Computed values

Task: estimate the r2SCAN+rVV10 result for the etch step (*NH)2(*O)SiF + HF(g) + HF(g) → (*NH)2SiF2 + *OH + HF(g) (HF breaking the Si-O back bond, with a second HF as the proton's relay; NH in place of two of the site's O neighbours) on α-cristobalite SiO2 cut along the (101) plane and hydroxylated to 4.9 Q³ Si–OH groups per nm² (1.63 nm² surface cell) (remark: the saddle covers only a later part of the step).
Answer: ZPE correction to the activation energy from the adsorbed state -0.01 eV and ZPE correction to the transition-state energy relative to the separated reactants 0.15 eV

Q: What does r2SCAN+rVV10 give for the etch step (*Ge)2GeF2 + Cl2(g) → (*Ge)GeClF2 + *GeCl (Cl2 breaking the Ge-Ge back bond; once the site has reacted with 1 F2) on Ge(111) whose top-layer Ge atoms each carry one F (1.25 nm² surface cell) (remark: an adsorbed atom starts beneath the surface)?
A: The zero-point correction to the activation barrier from the adsorbed state is -0.01 eV, the zero-point energy correction to the transition-state energy, relative to the separated reactants is 0.01 eV and the ΔZPE_ads (before reaction) is 0.02 eV.

Q: What does r2SCAN+rVV10 give for the etch step (*N)3Si(NH2) + HF(g) + NH3(g) → (*N)3SiF + NH3(g) + NH3(g) (HF replacing NH2, with NH3 as the proton's relay) on NH2/NH-terminated a-Si3N4 (4.3 NH2 nm⁻², 4.3 NH nm⁻²) (Si center with Si-N distances of 1.72, 1.75, 1.77 and 1.77 Å before reaction, 1.72 Å bond cleaved, 1.16 nm² simulation cell) (remark: one patch of a glass that a learned potential made; one site of one small amorphous model; the surface is metastable, as it has a lower form)?
A: The ZPE correction to the activation energy from the adsorbed state is -0.06 eV and the zero-point contribution to the pre-reaction co-adsorption energy of the two molecules is 0.23 eV.